formula; space group; system; expt.; functional; remark; result
YbMg2SbBi; P3m1; -0.75% uniaxial strain along [0001]; -; HSE06; 4f levels left out; theoretical smallest direct gap 1.444 eV
TaWMo₂P₄; Amm2; -; -; PET-OMat-S (machine-learned potential); without LO-TO splitting; highest zone-center phonon frequency 430 cm⁻¹
anatase-type stannic oxide; -; on the lattice of ZrO2; unstrained SnO2 (rutile, P42/mnm): band gap = 3.7 eV; LDA (VWN); -; theoretical band gap 1.11 eV
Co₂SSb₂O; Pm; -; -; PBE; -; "lattice constant a 4.700 Å; lattice constant b 3.569 Å; lattice constant c 5.721 Å; density 7.086 g/cm³; mean distance to the nearest neighbour 2.219 Å; β of the conventional cell 90.79 °"
ScTiN₂; P4/mmm; P4/mmm order with 22% unlike pairs; -; LAK; -; density of states within about 0.4 eV of the Fermi level 0.269 states/eV per atom
ScNaF₄; R3̄m; +2.4% uniaxial strain along [0001]; -; PET-MAD-S 1.6 (machine-learned potential); -; "energy relative to the unstrained cell 1.656 meV/atom; uniaxial stress, positive in tension 1.807 GPa"
RbAlSiO₄; P6₃; -; -; SevenNet-l3i5 (machine-learned potential); -; bulk modulus 62 GPa
YAlO₃ (yttrium orthoaluminate); Cc; -; -; HSE06@PBE; -; theoretical smallest direct gap 5.343 eV
Cu₆GaBi; P6̄m2; +1% biaxial strain in the (0001) plane; -; PBE; -; theoretical band gap 0.00 eV
MgHf₂O₅; Cmcm; -2.4% uniaxial strain along [010]; -; r2SCAN; -; "lattice constant a 3.976 Å; lattice constant b 10.01 Å; lattice constant c 10.42 Å; density 7.386 g/cm³; mean distance to the nearest neighbour 1.998 Å; shortest distance from Hf to its first shell of neighbours 1.950 Å"
Hf₃SnS₈; P3̄m1; +3% biaxial strain in the (0001) plane; -; PBE+D3(BJ); -; strain normal to the (0001) plane -1.515 %
Er₂V₃Cu₉P₇; Pm; -; -; PBE; -; formation energy -0.49 eV per atom